Simulation summary

Crystal; Symmetry; Method; Result
FeAl12; Im-3; r2SCAN; E_f -0.05 eV atom⁻¹
Sr(H2PO2)2; C2/c; r2SCAN; "ρ 2.59 g/cm3; energy relative to competing phases 41 meV/atom; cohesive energy per atom 4.29 eV atom⁻¹"
NiIr2Se4; C2/m; r2SCAN; magnetic moment 0.00 μB per atom
Li2PtAl; F-43m; r2SCAN; magnetic moment 0.00 μB per atom